Computed values

Crystal; Case; Theory; Remark; Result
the reaction Al(CH3)3* → Al(CH3)2* + CH3* on Al-terminated θ-CuAl2(001) precovered with 1.6 acac per nm²; 1.83 nm² cell, acac: acetylacetonate; harmonic transition-state theory on optB88-vdW//rev-vdW-DF2; "the same calculation in rev-vdW-DF2 missed its lab check on clean surfaces' barriers; may be too fast, as any rise to the separated fragments isn't counted"; log10 of the probability of reaction per impinging gas molecule at 300 °C, provided the layer does not block it -0.3
reaction Rh(acac)(CO)2* → Rh(CH3C(O)CHC(CH2)O)(CO)2* + H* on Rh(111) precovered with 5.1 O per nm²; 1.57 nm² cell, acac: acetylacetonate; harmonic transition-state theory on RPBE//rev-vdW-DF2; may be too fast, as any rise to the separated fragments isn't counted; log10 of the probability of reaction per impinging gas molecule at 300 °C, provided the layer does not block it -13.7
surface reaction N₂H₄(ads) → 2 NH₂(ads) on Ru(0001) with 2.5 preadsorbed acetylacetonate ligands per nm²; 1.59 nm² cell, acac: acetylacetonate; harmonic transition-state theory on rev-vdW-DF2; "this method missed its lab check on clean surfaces' barriers; any barrier to entering the layer is left out"; log10 of the probability of reaction per impinging gas molecule at 300 °C, provided the layer does not block it 0.0
acac-release step SiH₃OC(CH₃)(CHC(CH₃)(O))* ⟶ acac* + SiH₃* at the Ir(211) surface; acac: acetylacetonate; harmonic transition-state theory on r²SCAN+rVV10//rev-vdW-DF2; "the same calculation in rev-vdW-DF2 missed its lab check on barriers; the path may rise further; the barrier may be far too high, as the path may not begin at the reactant's lowest pose; it probably has a faster way to split; only an estimate, as no saddle converged; a reactant or product has no intact minimum; further bonds break past the saddle"; log10 of the reactive sticking probability at 300 °C 0.0
reaction Mo(CH2CHCH2)Cp(CO)2* → Mo(CH2CHCH2)Cp(CO)* + CO* on Mo(110) precovered with 11.4 H per nm²; A = 1.75 nm²; harmonic transition-state theory on RPBE//rev-vdW-DF2; "no saddle, as the path falls straight to the products; may be too fast, as any rise to the separated fragments isn't counted"; log10 of the probability of reaction per impinging gas molecule at 300 °C, provided the layer does not block it -4.6
the reaction Ti(N(CH3)2)4* → Ti(N(CH3)2)3* + N(CH3)2* on Si-terminated C54-TiSi2(111) precovered with 8.8 Cl per nm²; 1.82 nm² cell; harmonic transition-state theory on RPBE//rev-vdW-DF2; "the surface itself rearranges; the layer rearranges into a higher form than its reference, and a lower one may exist; may include a further rebuilding of the surface; any barrier to entering the layer is left out; only an estimate, as no saddle converged; may be too fast, as any rise to the separated fragments isn't counted"; log10 of the probability of reaction per impinging gas molecule at 300 °C, provided the layer does not block it -32.4
reaction Mo(N(CH3)2)4* → Mo(N(CH3)2)3* + N(CH3)2* on Si-terminated tetragonal MoSi2(112) precovered with 6.1 Cl per nm²; A = 1.65 nm²; harmonic transition-state theory on rev-vdW-DF2; "this method missed its lab check on clean surfaces' barriers; the surface itself rearranges; the layer rearranges into a higher form than its reference, and a lower one may exist; the search may have missed a lower arrangement of the layer; may include a further rebuilding of the surface; any barrier to entering the layer is left out; may be too fast, as any rise to the separated fragments isn't counted"; log10 of the probability of reaction per impinging gas molecule at 300 °C, provided the layer does not block it -13.4
Al(C₂H₅)₃* dissociation to Al(C₂H₅)₂* and C₂H₅* on Al–Ni-terminated NiAl(110) with an adlayer of 12.8 Al atoms nm⁻²; A = 0.94 nm²; harmonic transition-state theory on optB88-vdW//rev-vdW-DF2; "the same calculation in rev-vdW-DF2 missed its lab check on clean surfaces' barriers; no saddle, as the path falls straight to the products; may be too fast, as any rise to the separated fragments isn't counted"; log10 of the reactive sticking probability at 300 °C 0.0